Calculated properties

Calculations on Al-doped rutile TiO2 with 2 Al replacing Ti and 1 O vacancy per 8 formula units (lowest arrangement found, stress-free) with r2SCAN+rVV10 (remark: not checked against measurements; a lower form of the rutile cell exists) yield an energy relative to 0.75 rutile TiO2 + 0.125 corundum Al2O3 of 237.2 meV per formula unit.
With LAK ΔSCF on r2SCAN geometries, we obtain for a Zn atom (with a share of the trapped electrons; neighbours O at 1.99, 2.04 and 2.06 Å; nearest metal Ga at 2.57 Å; 1.63 Å from the defect) at an O vacancy (charge 0; the missing O was bonded to 1 Ga and 2 Zn; nearest metals Ga at 1.5 Å, Zn at 1.6 Å, Zn at 2.0 Å, Ga at 3.1 Å and Zn at 3.6 Å) in amorphous Ga-Zn oxide (Ga:Zn = 1:2) (remark: not checked against measurements; a learned potential made the glass) a Zn 2p binding energy relative to the average for zinc in the defect-free film of 0.03 eV.
Calculations on r-TiO2 (rutile phase) ((111) film clamped to the lattice of SnO2, space group Cc) with DD-PBE0 on r2SCAN+rVV10 geometries (remark: not checked against measurements) yield a computed bandgap of 3.46 eV.
Calculations on a fluorine interstitial in GaP (charge -1, no free-carrier scattering, 1e20 defects/cm³) with HSE06 (partly with r2SCAN force constants) + T-matrix and Boltzmann transport (remark: the same calculation in r2SCAN missed its lab check on dopants that give free carriers; the defect's scattering is probably a little low) yield a k_L (T = 200 K) of 73.5 W/mK, a k_L (T = 400 K) of 39.2 W/mK and a k_L (T = 600 K) of 27.5 W/mK.
Calculations on a copper–zinc defect pair (Cu_i–Zn_Si) in Si (charge +1, spin 1, about C3v symmetry, nucleus: Si with 4 Si at 2.35 to 2.37 Å, 2.35 Å from the atom with the most spin, mean of 6 alike) with PBEsol on HSE06 geometries (remark: the ground state is unsure; probably depends on the cell's size; the isotropic part lacks core polarization) yield a ²⁹Si Fermi contact term of -0.87 MHz and an axial spin-dipolar term b of the ²⁹Si A-tensor (A∥ = a_iso + 2b) of -1.40 MHz.
Calculations on the gas-phase reaction Al(C2H5)2(EtCp) → Al(C2H5)2 + EtCp with PBE0-D3(BJ) (remark: not checked against measurements) yield a ΔH_r(T = 298 K) of 322.0 kJ/mol and a reaction entropy change, ΔS_r, at 298 K and 1 bar of 211 J/(mol K).
Calculations on a C DB backed by three Si atoms near the 4H-SiC(11-20)/SiO2 interface (0.9 Å into the 4H-SiC from interface 2) with HSE06 (remark: one site in one model; this method failed its lab check) yield an E_t − E_v (0/-1), 4H-SiC of 1.94 eV.
With r2SCAN (VASP), we obtain for Ge on B's site at the coherent twin boundary on (111) in cubic BP (#216) (a rotation twin, charge +1) a QTAIM charge of Ge in the site adjacent to the fault plane of 0.6 e, a closest germanium–phosphorus contact at the position nearest the plane of the fault of 2.206 Å, a Ge off-site displacement (site nearest the fault plane) of 0.01 Å, a Bader charge on Ge in the bulk-like region far from the fault of 0.6 e, a smallest germanium–phosphorus separation well away from the fault of 2.204 Å and a Ge off-site displacement (far from the fault plane) of 0.01 Å.
With PBEsol + Boltzmann transport with a constant mean free path, we obtain for rhombohedral Zn3Au6Sr2 (#167) (r2SCAN structure) (remark: the same calculation in r2SCAN missed its lab check; the mean Hall coefficient's sign depends on the scattering that is assumed) an ordinary Hall effect (OHE) coefficient in a weak a-axis magnetic field at 295 K (negative for electrons) of -2.63 ×10⁻¹⁰ m³/C, an ordinary Hall coefficient R_0 in the low-field limit (T = 295 K, H ∥ c, negative for electrons) of 2.84 ×10⁻¹⁰ m³/C and a directional mean of the ordinary Hall coefficient for ω_cτ ≪ 1 at 295 K (R_H < 0 for electrons) of -0.811 ×10⁻¹⁰ m³/C.
Calculations on a Ga atom (bonded to 4 O; 2.60 Å from the defect) at interstitial H (charge +1; as a hydroxyl; nearest metals Zn at 2.6 Å, Ga at 2.6 Å, Zn at 2.7 Å, In at 2.8 Å and In at 3.2 Å) in amorphous InGaZnO4 (cooled at 3 K/ps) with r2SCAN (remark: not checked against measurements; a learned potential made the glass; includes a lasting rearrangement of the glass; without the cell's charged background, about 0.2 eV higher per unit of positive charge; with the core hole its sign may differ) yield an initial-state Ga 1s binding energy relative to the average for gallium in the defect-free film of 0.12 eV and a Ga 1s binding energy shift in the initial-state approximation, relative to the same atom without the defect of 0.45 eV.
With r2SCAN, we obtain for a hydrogen–fluorine defect pair (H_i–F_O) in MgO (charge 0) (remark: such values missed their lab check, which had only other elements; the frozen core may make Mg's shifts 10 to 20% too large) an initial-state Mg 2p core-level binding-energy shift relative to the perfect crystal, averaged over 3 atoms 2.1 Å from the defect center of 0.01 eV, an initial-state Mg 2p core-level binding-energy shift relative to the perfect crystal, averaged over 3 atoms 2.4 Å from the defect center of 0.10 eV, an initial-state ΔBE(Mg 2p) vs. defect-free crystal (single atom at r = 3.5 Å from defect center) of 0.07 eV, an initial-state ΔBE(Mg 2p) vs. defect-free crystal (single atom at r = 3.8 Å from defect center) of 0.02 eV and an initial-state Mg 2p core-level binding-energy shift relative to the perfect crystal, averaged over 2 atoms 4.6 Å from the defect center of -0.13 eV.
Calculations on an O atom (bonded to 2 Si at 1.62 to 1.63 Å with an angle of 135°; 6.1 Å into the amorphous SiO2 from the interface) in a stack of amorphous Al2O3 on amorphous SiO2 with HSE06 ΔSCF (remark: atoms' shifts narrowly missed their lab check; one small model of the interface; includes this model's interface dipole) yield an O 1s BE shift (reference: mean peak position inside the amorphous Al2O3 film) of 0.68 eV.
With transition-state theory on r2SCAN+rVV10, we obtain for the reaction MoCl5 → MoCl4* + Cl* at a full inhibitor layer of ethanol (bound by EtOH + OH* → C2H5O* + H2O; 5.9 per nm²) on amorphous HfO2 surface with an OH density of 6.7 nm⁻² (1.19 nm² cell, gas at 10 Pa) (remark: not checked against measurements; a product has no bond to the surface, and might desorb; a surface atom is drawn up, over an unknown barrier; from a constrained structure, not a true saddle; one patch of a glass that a learned potential made; the product can fall back, so it assumes a further step that takes 1 s; with estimated vibrations) a log10 of net reaction events per site per second at 250 °C, disregarding competing reactions of -7.1, a log10 of net reaction events per site per second at 400 °C, disregarding competing reactions of -6.0 and a log10 of net reaction events per site per second at 550 °C, disregarding competing reactions of -6.7.
With PBE0-D3(BJ)//ωB97X-D3(BJ), we obtain for the gas-phase dissociative ionization e⁻ + Mo(cod)(CO)3 → Mo(CO)3 + cod⁺ + 2 e⁻ (cod: 1,5-cyclooctadiene) (remark: not checked against measurements) a minimum energy thermochemically required for the reaction at 0 K of 10.69 eV.
With PBE0-D3(BJ), we obtain for the gas-phase reaction Pt(MeCp)Me3 + H2 → Pt(MeCp)HMe2 + CH4 an absolute wavenumber of the transition state's imaginary normal mode of 1182 cm^-1, a breaking H-H bond length in the transition state of 1.236 Å, a Pt···C separation in the TS structure for the bond undergoing scission of 2.229 Å, a r‡(C···H), forming of 1.490 Å and a r‡(Pt···H), forming of 1.680 Å.
Calculations on an O atom (bonded to 1 In and 3 Zn; 2.06 Å from the defect) at an O vacancy (charge +2; the missing O was bonded to 2 In and 2 Zn; nearest metals Zn at 1.7 Å, In at 2.6 Å, Ga at 3.0 Å, Zn at 3.1 Å and Zn at 3.2 Å) in amorphous In-Ga-Zn oxide (In:Ga:Zn = 1:1:2) with r2SCAN (remark: such values missed their lab check; a learned potential made the glass; includes a lasting rearrangement of the glass) yield a ¹⁷O C_Q of 4.14 MHz and an asymmetry parameter η of the electric field gradient tensor of 0.64.
Calculations on the aqueous cleavage of the Si-Ge bond of Si(GeH3)(OH)2-GeH3 (a cluster model of SiGe) by NH3 (3 further explicit waters, etchant at 1 mol/L, associative path) with ωB97M-V/SMD//B3LYP-D4 (remark: this method missed its lab check; in ωB97M-V/SMD it lies below a neighboring minimum, so is no barrier from that side; the vibrations don't confirm a saddle) yield a free energy of the second transition state (Si–Ge bond breaking) relative to the isolated reactants at 25 °C of 67.8 kJ/mol.
With DD-RSH-CAM, we obtain for carbon-site molybdenum in 4H-SiC (on the 2b site with 4 Si neighbours at a mean 1.88 Å) a minimum Mo–C interatomic distance in charge state +3 of 2.16 Å, an off-centre displacement of the Mo atom at charge +3 of 1.64 Å, a minimum Mo–Si interatomic distance in charge state +2 of 2.19 Å, an off-centre displacement of the Mo atom at charge +2 of 1.57 Å, a minimum Mo–Si interatomic distance in charge state +1 of 2.20 Å and an off-centre displacement of the Mo atom at charge +1 of 1.25 Å.
Calculations on the reaction SiI3* → SiI2* + I* on Si-terminated TaSi2(10-12) with rev-vdW-DF2 (remark: this method missed its lab check) yield an activation barrier relative to the adsorbed reactant of 0.07 eV.
Calculations on HCl on fluorinated alpha-Al2O3(0001) with 15.3 bridge-bonded F per nm² (coverage 0.73 per nm², intact) with RPA+rSE@PBEsol//r2SCAN+rVV10 (remark: not checked against measurements) yield a ΔE_ads (negative means binding) of -0.13 eV.
With ωB97M-V/C-PCM//B3LYP-D4, we obtain for the aqueous oxidation of the Si-H bond of Si(SiH3)2F-H (a cluster model of silicon) by H2O2 with HF (3 further explicit waters, etchant at 1 mol/L, its parts already together, one-step oxidation) (remark: this method missed its lab check) an effective activation Gibbs energy at 25 °C (maximum rise above the lowest preceding minimum, reactants included) of 109.3 kJ/mol and a lg(k/s⁻¹) per bond from Eyring theory at 25 °C and c(preassociated etchant) = 1 mol/L of -6.4.
With r2SCAN+rVV10//rev-vdW-DF2, we obtain for the dissociation of adsorbed CNH2 into adsorbed NH2 and C on Si/Ti-terminated C54 TiSi2(131) (a < b < c setting) (remark: the same calculation in rev-vdW-DF2 missed its lab check; the surface itself rearranges) an activation barrier relative to the adsorbed reactant of 1.10 eV.
Calculations on gaseous Mo(NtBu)2(NMe2)2⁺ (doublet, cation of: bis(tert-butylimido)bis(dimethylamido)molybdenum) with ωB97X-D3(BJ) yield a zero-point vibrational energy of 11.406 eV.
With harmonic transition-state theory on rev-vdW-DF2, we obtain for the reaction Al(hfac)(CH3)* → Al(hfac)* + CH3* on Ru(0001) (hfac: hexafluoroacetylacetonate) (remark: this method missed its lab check on barriers) a log10(k_f/s⁻¹) at 200 °C of 2.9, a log10(k_f/s⁻¹) at 300 °C of 4.5, a log10(k_f/s⁻¹) at 400 °C of 5.6 and a log10 of the backward rate constant in site⁻¹ s⁻¹ at 300 °C and unit coverages of 6.1.